DFT results

When Si on Hf's site next to Y on Hf's site in HfO2 (space group Pca21) (charge 0, spin 1/2, about C1 symmetry, nucleus: Hf with 7 O at 2.03 to 2.37 Å, 2.05 Å from the atom with the most spin) is calculated with DD-PBE0 on HSE06 geometries (remark: a lower, rearranged state exists; the electron may be partly the host's own), the spin density integrated over the atom's Voronoi cell is -0.007 electrons.